Computed values

formula & symmetry & functional & energy of formation [eV/atom] \\
\hline
Zr3Pd2PtIn3 & P-62m & r2SCAN & -0.73 \\